Simulation summary

optB88-vdW predicts that WVGeSi3 (Cm) has an average DOS within approximately ±0.2 eV of the Fermi level of 0.352 states/eV per atom.
DFT (PBEsol) gives ditantalum nitride (P-3m1) an average DOS within approximately ±0.2 eV of the Fermi level of 0.374 states/eV per atom and a mean magnitude of the group velocity on the Fermi surface of 6.566 10⁵ m/s.
DFT-LDA predicts that Nb2Se5 (I4/mmm) (under 2 GPa pressure) has an average DOS within approximately ±0.2 eV of the Fermi level of 0.516 states/eV per atom.
BLYP gives WMoN2 (P-6m2) (+2% biaxial (0001) strain at constant perpendicular cell length) an average DOS within approximately ±0.2 eV of the Fermi level of 0.645 states/eV per atom, a mean magnitude of the group velocity on the Fermi surface of 5.324 10⁵ m/s, a strain energy of 17.03 meV per atom and a mean in-plane stress σ_∥ (positive = tensile) of 12.90 GPa.
DFT (PBEsol) predicts that HfTi2N3 (I4/mmm) ((100)-plane biaxial strain: +2.4%) has an average DOS within approximately ±0.2 eV of the Fermi level of 0.373 states/eV per atom, a strain energy of 18.98 meV per atom and a mean in-plane stress σ_∥ (positive = tensile) of 12.39 GPa.
DFT-LDA gives NbTa3 (Cmmm) (lattice parameters set to NbW3 values) an average DOS within approximately ±0.2 eV of the Fermi level of 1.301 states/eV per atom and a mean magnitude of the group velocity on the Fermi surface of 4.898 10⁵ m/s.
DFT (PBEsol) predicts that LaZnFeO4 (R3m) has an average DOS within approximately ±0.2 eV of the Fermi level of 0.367 states/eV per atom, a spin polarization ratio near the Fermi energy of 15.89 % and a maximum site-projected spin moment of 3.341 μB.
LDA (VWN) predicts that tantalum mononitride (P63/mmc) has an average DOS within approximately ±0.2 eV of the Fermi level of 0.172 states/eV per atom and a mean magnitude of the group velocity on the Fermi surface of 4.382 10⁵ m/s.